DFT results

| compound | space group | case | functional | remark | result |
|---|---|---|---|---|---|
| LiVOsPb intermetallic | F-43m | - | SOGGA | - | volume 15.1 Å³ per atom |
| LaPdNi4 intermetallic | Cmmm | neutral nickel vacancy (8-fold site), vs. pure elements, 36 atoms/cell | PBEsol | doubtful: a label or description may not fit the structure that was computed | formation energy 1.68 eV |
| Ga4N2AsSb | P-4m2 | phosphorus substitutional on antimony, sublattice concentration 1/4 | rev-vdW-DF2 | doubtful | density of states within about 0.4 eV of the Fermi level 0.160 states/eV per atom |
| potassium sodium lanthanum chloride KNa2LaCl6 | R3 | lead substitutional on sodium (site 1 of 2), sublattice concentration 1/6 | r2SCAN | - | lattice constant a 7.438 Å; lattice constant c 18.85 Å; mean distance from the doped site to its 6 nearest neighbours 3.400 Å; change in volume per atom 2.397 % |
| V3Ag2 intermetallic | I4/mmm | - | PBEsol | - | elastic constant C33 162.7 GPa; elastic constant C44 62.98 GPa; Poisson's ratio (Hill average) 0.352; longitudinal speed of sound in a polycrystal 5.104 km/s; transverse speed of sound in a polycrystal 2.439 km/s; elastic Debye temperature 334.9 K |
| calcium iridium boride Ca3Ir2B | C2/c | - | MVS | - | density of states within about 0.4 eV of the Fermi level 0.441 states/eV per atom |
| WSSe | Pm | freestanding sheet, 2-layer slab | HISS | doubtful | ionization energy 5.70 eV |
| Ba3Ti2PbO9 | P-3m1 | - | DD-PBE0 | - | theoretical widest gap near the Fermi level 3.471 eV; theoretical gap between filled and empty levels 3.471 eV |